| compound | symmetry | method | cell volume per atom [A^3/atom] |
|---|---|---|---|
| As₇PS₁₂ | Pm | rev-vdW-DF2 | 21.2 |
| Zr₄CuNi | I422 | PET-OMat-S (machine-learned potential) | 18.7 |